First-principles data

Sr2Pb4TeSe5 (C2)
functional: BLYP
remark: doubtful: it includes the strain energy of another functional's geometry
ΔH_mix relative to SrPb2Te3 (Immm) and SrPb2Se3 (Immm): 9.831 meV per atom

orthorhombic SrPb2TeSe2 (Imm2, #44)
functional: HSE06
remark: doubtful: it includes the strain energy of another functional's geometry
ΔH_mix relative to SrPb2Te3 (Immm) and SrPb2Se3 (Immm): 15.66 meV per atom